{"formula": "AgAlC4N4", "sg": "P-43m", "xc": "WC", "average volume per atom [Å³/atom]": 23}